Formula  Space group  System  Functional  Remark  Mean electron mass [m_e]
CsBe4As3  P4/mmm  +1.5% uniaxial strain along [001]  r²SCAN  -  0.37
SrMnWO6  P312  -  vdW-DF-C09  doubtful  5.39
C4H7I2NS2  Cc  at p = 10 GPa  r²SCAN+D3(BJ)  doubtful  2.69
LiHg2InSe2S2  P-4  +1% biaxial strain in the (001) plane  PBEsol  -  0.09
WSBr4  P-1  -  LDA  -  2.68
CuNCO  P21/m  +0.75% biaxial strain in the (001) plane  HSE06+D3  -  2.69
Rb3MnO4  I-42m  -  r²SCAN  -  2.32
HfSnPtSe6  P3m1  -  r²SCAN+D3(BJ)  -  0.43